Simulation summary

1. K₂Sr₂W₃O₁₂ in P1: r2SCAN formation energy -2.61 eV per atom